Calculated properties

With r2SCAN+rVV10, we obtain for C$_8$H$_{11}$ClCoN$_3$O$_5$P [C2/m] a ⟨q$_{Bader}$⟩(Co) of 1.36 e, a ⟨q$_{Bader}$⟩(C) of 0.22 e, a ⟨q$_{Bader}$⟩(P) of 3.69 e, a ⟨q$_{Bader}$⟩(O) of -1.40 e, a ⟨q$_{Bader}$⟩(N) of -1.00 e and a ⟨q$_{Bader}$⟩(H) of 0.35 e.
Calculations on HfTiAuN [Cmcm] with r²SCAN yield a shear modulus of 87.0 GPa, a Young's modulus of elasticity of 227 GPa, a ν of 0.31, a density of 12.6 g cm⁻³, a bulk modulus of 194 GPa and a universal anisotropic index of 0.95.
Calculations on La6Zn5Si [Cmmm] with r²SCAN yield a shear modulus of 26.7 GPa, a Young's modulus of elasticity of 68.3 GPa, a ν of 0.28, a density of 6.25 g cm⁻³, a bulk modulus of 51.8 GPa and a universal anisotropic index of 0.43.
Calculations on SnO(SO$_4$) [C2/c] with r²SCAN yield a DOS effective mass m$_d$* of the conduction band of 0.62 m₀, a CB effective density of states at 300 K of 1.2e+19 cm⁻³, an energy separation between the two lowest conduction bands of 2.63 eV, a hole effective mass m$_p$* of 7.1 m₀, a valence band DOS mass of 14 m₀ and a hole effective density of states (Nv) at 300 K of 1.3e+21 cm⁻³.
Calculations on CaCuPuSe3 [Cmcm] with r²SCAN yield a DOS effective mass m$_d$* of the conduction band of 11 m₀, a CB effective density of states at 300 K of 8.7e+20 cm⁻³, a ΔE to next CB (same spin) of 0.00 eV, a separation between the spin-up and spin-down conduction band minima of 0.79 eV, a hole effective mass m$_p$* of 1.1 m₀ and a valence band DOS mass of 1.3 m₀.
With r²SCAN, we obtain for Y$_3$RhPt$_2$Zn$_2$In [Amm2] a plasma frequency of 3.51 eV, a root-mean-square Fermi velocity of 3.57 ×10⁵ m/s, an interconnect figure of merit ρλ of 15.3 ×10⁻¹⁶ Ω m², a minimum plasma energy ħω_p of 2.81 eV, a highest plasma frequency ω$_p$ in any direction of 4.29 eV and a resistivity × MFP along the best axis of 10.8 ×10⁻¹⁶ Ω m².
With r²SCAN, we obtain for Nb$_2$VAuN [P4/mmm] a mean imaginary part of the interband dielectric function from 800 to 2500 nm of 29.
Calculations on La$_3$RhPd$_2$ [Cmmm] with r²SCAN yield a mean Bader atomic volume of lanthanum of 21.8 Å³, a mean Bader atomic volume of rhodium of 26.1 Å³ and a mean Bader atomic volume of palladium of 26.5 Å³.
Calculations on CuV$_4$O$_{11}$ [Cm] with r2SCAN shifted to the HSE06 gap yield a long-wavelength refractive index of 2.38, an electronic dielectric constant of 5.68, a n at 589 nm of 2.52, a birefringence Δn at long wavelengths of 0.140, a double refraction for 589 nm light of 0.153 and a direct absorption edge (α = 1 μm⁻¹) of 2.83 eV.
With r²SCAN, we obtain for Sr$_2$CaAg$_2$Al$_7$ [R-3m] a cell volume per atom of 21.4 Å³ per atom.
Calculations on ErReB$_4$ [Pbam] with r²SCAN yield a maximum ρλ over the transport axes of 42.0 ×10⁻¹⁶ Ω m².
Calculations on BaMg$_2$PdGa [P4/mmm] with r²SCAN yield a D(E$_F$) of 0.31 per eV per atom.
Calculations on Ag$_3$Sn [Cmcm] with r²SCAN yield a bulk modulus K of 89 GPa.
Calculations on La2MgAg3In4 [P-4m2] with r²SCAN yield a La-site V$_{zz}$ of 6.85 ×10²¹ V/m², an asymmetry parameter of the electric field gradient at La of 0.18, an unsigned quadrupole coupling constant (QCC) of La of 34.1 MHz, a maximum lanthanum nuclear quadrupole resonance (NQR) frequency of 7.29 MHz, a Mg-site V$_{zz}$ of -0.70 ×10²¹ V/m² and an asymmetry parameter of the electric field gradient at Mg of 0.00.
With r²SCAN, we obtain for La2Ni7 [R-3m] a per-atom electron population of the occupied La(5d) states of 2.6, a barycentre of the filled part of the La 5d band referenced to the Fermi energy of -2.85 eV, a per-atom electron population of the occupied La(4f) states of 0.3, a barycentre of the filled part of the La 4f band referenced to the Fermi energy of -1.87 eV, a per-atom electron population of the occupied Ni(3d) states of 8.8 and a barycentre of the filled part of the Ni 3d band referenced to the Fermi energy of -1.87 eV.
Calculations on Am$_4$O$_3$Br$_4$ [Pmm2] with r2SCAN+rVV10 yield a ⟨q$_{Bader}$⟩(Am) of 1.73 e, a ⟨q$_{Bader}$⟩(O) of -1.33 e and a ⟨q$_{Bader}$⟩(Br) of -0.73 e.